DFT (PBEsol) predicts that tetragonal HfPt$_{2}$Pb (space group P4/mmm, no. 123) has an electronic density of states near the Fermi level (within about 0.4 eV) of 0.655 states/eV per atom. r2SCAN+SOC gives Al substituting for Si in Pd5SnSi (space group P4/mmm) (1 in 4) an electronic density of states near the Fermi level (within about 0.4 eV) of 0.220 states/eV per atom. HSE06 hybrid DFT predicts that a neutral Zn vacancy (V$_{Zn}$) (next to 3 Se and 1 Te) in rhombohedral ordered Cd$_{0.6}$Zn$_{0.4}$Se$_{0.8}$Te$_{0.2}$ (space group R3m, no. 160) (calculated in a cell of 40 atoms) (remark: doubtful) has a theoretical maximum bandgap in the neighbourhood of the Fermi energy of 1.153 eV. r2SCAN meta-GGA predicts that the (110) surface plane of tetragonal CoPt$_{2}$ (space group I4$_{1}$/amd, no. 141) (8.0 Å thin film) has an electronic density of states near the Fermi level (within about 0.2 eV) of 0.876 states/eV per atom, a degree of spin polarisation around E$_{F}$ of -33.36 % and a largest local spin magnetic moment μ$_{spin}$ of 2.324 Bohr magnetons. PBEsol+DMFT gives the (110) surface plane of tetragonal CrTiZrN$_{3}$ (space group I4mm, no. 107) (4.3 Å thin film) a max. long-lived d moment (PM state) of 3.562 Bohr magnetons and a maximum equal-time d-shell moment of 3.742 Bohr magnetons. DFT (PBEsol) gives ZnCN2 (space group R-3m) a Voigt–Reuss–Hill shear modulus of 33.00 GPa, a Hill-averaged Young's modulus of 90.89 GPa, an elastic stiffness coefficient c$_{11}$ of 157.8 GPa, an elastic stiffness coefficient c$_{12}$ of 70.64 GPa and an elastic stiffness coefficient c$_{13}$ of 86.51 GPa. DD-r2SCANH gives tetragonal Sr$_{2}$AgSbO$_{6}$ (space group I4/m, no. 87) a theoretical band gap E$_{g}$ of 2.04 eV. r2SCAN+rVV10+SOC predicts that a two-dimensional structure of monoclinic Sb$_{6}$Se$_{4}$Te$_{5}$ (space group C2/m, no. 12) (1L) (remark: doubtful: it includes the strain energy of another functional's geometry) has a formation energy per atom of -0.12 eV atom⁻¹. BEEF-vdW gives tetragonal Sr$_{3}$BeN$_{2}$O (space group P4/mmm, no. 123) a m$_{h}$* (harmonic average over directions) of 0.740 m_0. BEEF-vdW gives a Cd-for-Ir substitution (Cd$_{Ir}$) in L10 VIr (1 of 16 replaced) an electronic density of states near the Fermi level (within about 0.4 eV) of 0.974 states/eV per atom. BEEF-vdW gives the (001) surface plane of monoclinic In$_{2}$Sn (space group C2/m, no. 12) (6.5 Å thin film) (remark: doubtful: it includes the strain energy of another functional's geometry) a surface formation energy of 0.31 J/m^2. DFT (PBEsol) gives orthorhombic Ir$_{6}$CoGa$_{5}$ (space group Immm, no. 71) (remark: without LO-TO splitting) an ω$_{max}$(Γ) of 244 1/cm. PET-OMAD-S (machine-learned potential) gives monoclinic Cu$_{3}$Au$_{2}$Sn (space group C2, no. 5) a formation energy per atom of -0.02 eV atom⁻¹. HSE06 hybrid DFT predicts that K2RbI3 (space group P-3m1) has a theoretical direct gap E$_{g}$,dir of 4.837 eV. r2SCAN meta-GGA predicts that Cl substituting for S (site 1 of 8) in BeCdZn2S4 (space group Cm) (1 in 16) (remark: doubtful: the moment doesn't fit the electron count, so bands are partly filled on this k-mesh) has a net magnetic moment of the simulation cell (spin only) of 0.778 Bohr magnetons and a largest local spin magnetic moment μ$_{spin}$ of 0.082 Bohr magnetons. Stillinger-Weber (force field) gives monoclinic ordered Cd$_{0.8}$Hg$_{0.2}$S$_{0.8}$Se$_{0.2}$ (space group Cm, no. 8) (remark: without LO-TO splitting) an ω$_{max}$(Γ) of 373 1/cm.